Simulation summary

According to PET-OMat-S (machine-learned potential), ZrOSe (1 0 0) [No. 129] (film thickness 5.5 Å) has a surface energy of 0.88 J/m².
At the DFT-PBE level, Zn5HgS4Se2 [No. 8] shows a mean electron mass of 0.12 electron masses.
According to DFT (LDA), hafnium tetrabromide (HfBr4) [No. 13] (remark: doubtful: it includes the strain energy of another functional's geometry) has an energy of formation of -1.72 eV per atom. In the lab, HfBr4 (Pa-3) shows a formation enthalpy of -767.3 kJ/mol (298.15 K).
At the PBE+D3(BJ) level, a free-standing 2D crystal of vanadyl arsenate (VAsO5) [No. 31] (2 monolayers) shows a cleavage energy of 0.42 J/m².
According to revPBE, a (11-20)-oriented surface of magnesium cadmium zinc sulfide (MgCdZn2S4) [No. 156] (film thickness 7.8 Å) has an ionization potential of 6.10 eV.
According to DFT (LDA), a sheet of MnBiInTe4 [R3m] (2 layers) has a density of states within about 0.2 eV of the Fermi level of 0.348 states/eV per atom, a spin polarisation near the Fermi level of 24.94 % and a largest spin moment on one atom of 4.503 μB.
At the DFT-PBEsol level, TlSbPBr (11-20) [No. 160] (film thickness 6.0 Å) shows an ionization potential of 4.58 eV.
At the DFT-PBEsol level, the (010) surface of orthorhombic ZnGeN2 [Pna21] (13.0 Å film) (remark: doubtful: it includes the strain energy of another functional's geometry) shows a surface energy of 1.77 J/m².
According to DFT-PBE, Ge_P in barium aluminum phosphide (BaAl2P2) [No. 194] (Ge doping level: 25%) has a density of states within about 0.4 eV of the Fermi level of 0.289 states/eV per atom.
According to DFT-PBE, the (0001) surface of Sc2O3 [R-3c] (4.8 Å film) has an electron affinity of 1.56 eV.
According to DFT-PBEsol, Pt substituting for Fe in C15 HfFe2 [Fd-3m] (1 in 16) has a density of states within about 0.4 eV of the Fermi level of 0.872 states/eV per atom, a spin polarisation near the Fermi level of -19.39 %, a net spin moment of the cell of 25.01 μB and a largest spin moment on one atom of 1.913 μB.
At the DFT-PBEsol level, neutral V_N (next to 6 Sc) in scandium indium nitride (Sc3InN4) [No. 166] (32-atom supercell) shows a theoretical widest gap near the Fermi level of 0.304 eV and a theoretical gap between filled and empty levels of 0.000 eV.
According to PET-OMat-S (machine-learned potential), Nb2WCN2 [No. 38] (remark: without LO-TO splitting) has a top optical phonon of 634 cm⁻¹.
At the DFT-PBEsol level, GeSnC2 [No. 160] shows a density of states within about 0.2 eV of the Fermi level of 0.062 states/eV per atom.
At the PET-OMat-S (machine-learned potential) level, In4Ga4As4Bi3Sb [No. 160] shows an energy of formation of -0.13 eV per atom.
According to PBE+D3(BJ), calcite-type cadmium carbonate has a mean electron mass of 0.59 electron masses.